DFT results

When a surface Hf atom (bonded to 6 O, and to N of the adsorbate; 1.8 Å below the adsorbate-free surface's top heavy atom; one of 2 alike) beside reacted Zr(NMe2)4 (split into C6H18N3Zr (on Hf and O) and C2H7N (with H from the slab, with no bond to the surface)) on hydroxylated monoclinic HfO2(-111), with 2.3 terminal OH and 2.3 bridging OH per nm² (coverage 0.76 per nm²) is calculated with HSE06 ΔSCF on r²SCAN+rVV10 geometries (remark: its lab check passed, but had no case like this; its calibration, in a metal, may not carry over; other products may be lower; less sure for a transition metal in a compound), the Hf 4f7/2 core-electron binding energy (CEBE) from the adsorbate-free substrate's vacuum level on a scale anchored to one measured line is 21.28 eV.
When a Hf atom (in H5HfO3Si; bonded to 3 O, and to 2 O of the surface) of the adsorbed product of the step Hf-O-H* + SiH3(NiPr2) → Hf-O-SiH3* + HNiPr2 (earlier: HfCl4 binds at O-H and loses Cl as HCl, then H2O replaces the grafted group's Cl with OH, releasing HCl (three times)) on OH-terminated α-cristobalite SiO2(101) bearing 4.9 single Si–OH groups per square nanometer (surface coverage 0.61 nm⁻²) is calculated with HSE06 ΔSCF on r²SCAN+rVV10 geometries (remark: its lab check passed, but had no case like this; its calibration, in a metal, may not carry over; the product may have lower forms; less sure for a transition metal in a compound), the Hf 4f7/2 core-electron binding energy (CEBE) from the adsorbate-free substrate's vacuum level on a scale anchored to one measured line is 22.78 eV.